At the r²SCAN on HSE06 geometries level, the S_{Si}–Hᵢ center in c-Si (charge 0, spin 1/2, about C3v symmetry, nucleus: Si with 4 Si at 2.36 to 2.37 Å, 5.91 Å from the atom with the most spin, mean of 6 alike) (remark: the cell is far too small for this state; the isotropic part lacks core polarization) shows an isotropic hyperfine constant a(²⁹Si) of -15.2 MHz and a ²⁹Si dipolar hyperfine coupling T (A∥ = a_iso + 2T) of -0.62 MHz.
According to DD-PBE0 on HSE06 geometries, a pair made of a substitutional vanadium impurity at the Si site and a F interstitial in 4H-SiC in P6₃mc (4H polytype, charge -1, spin 1/2, on the hexagonal site of Si, about Cs symmetry, nucleus: Si with 4 C at 1.89 to 1.91 Å, 3.11 Å from the atom with the most spin, mean of 2 alike) (remark: a mean over unlike nuclei or directions; the isotropic part lacks core polarization) has an isotropic hyperfine constant a(²⁹Si) of -5.95 MHz and a ²⁹Si dipolar hyperfine coupling T (A∥ = a_iso + 2T) of -0.81 MHz.
According to PBEsol on HSE06 geometries, Bi_{Si} in beta-Si₃N₄ (charge 0, spin 1/2, about Cs symmetry, nucleus: Si with 4 N at 1.67 to 1.75 Å, 1.67 Å from the atom with the most spin, mean of 2 alike) (remark: this charge is never the stable one; the isotropic part lacks core polarization) has an isotropic hyperfine constant a(²⁹Si) of 5.25 MHz and a ²⁹Si dipolar hyperfine coupling T (A∥ = a_iso + 2T) of -1.05 MHz.
At the HSE06 hybrid DFT level, a substitutional vanadium impurity at the Hf site in HfSiO₄ in I4₁/amd (charge 0, spin 1/2, about D2d symmetry, nucleus: Si with 4 O at 1.63 Å, 3.55 Å from the atom with the most spin, mean of 4 alike) (remark: the isotropic part lacks core polarization) shows an isotropic hyperfine constant a(²⁹Si) of 1.40 MHz and a ²⁹Si dipolar hyperfine coupling T (A∥ = a_iso + 2T) of 0.20 MHz.